First-principles data

Calculations on monoclinic ScHf<sub>5</sub>C<sub>6</sub> (C2/m) with DFT (PBEsol) (remark: without LO-TO splitting) yield a highest phonon wavenumber at q = 0 (without LO–TO splitting) of 683 cm⁻¹.